Simulation summary

1. SiH(CH3)3 adsorbed on Mo(110) precovered with 2.3 acac per nm², 1.75 nm² cell, acac: acetylacetonate: optB88-vdW//rev-vdW-DF2 (remark: the same calculation in rev-vdW-DF2 missed its lab check on clean surfaces; the layer has a lower arrangement that the search missed) surface binding energy of the adsorbate, E$_{b}$ (negative if bound) -0.60 eV